First-principles data

Crystal & Case & Theory & Remark & Equilibrium defect charge state across the full band gap of In0.5Ga0.5As [e] \\
\hline
O vacancy–N complex in the interface region of Al2O3 on the As-terminated (001) surface of In0.5Ga0.5As & 1.0 Å into the amorphous Al2O3 from interface 1, the upper As-terminated (001) face of In0.5Ga0.5As against Al2O3 & r2SCAN meta-GGA & one site in one model; shallow levels aren't counted & -1 \\